Computed values

formula, space group, functional, result
orthorhombic FeLiN, Pmn2_1, r2SCAN, density of states within about 0.2 eV of the Fermi level 0.302 states/eV per atom
orthorhombic Rh5Sn3, Cmmm, HLE17, computed band gap 0.00 eV